Calculated properties

## Be6S5O in P31m, +1.6% biaxial strain in the (0001) plane, other dimensions held
r2SCAN+D3(BJ) results
ε(0): 7.9